Computed values

CoAlRuCu (I4/mmm, no. 139)
functional: r2SCAN
remark: doubtful: the cell and its end members may not have kept one structure
enthalpy of mixing ΔH_mix from the P4/mmm end members CoRu2Cu and CoAl2Cu: -119.9 meV atom⁻¹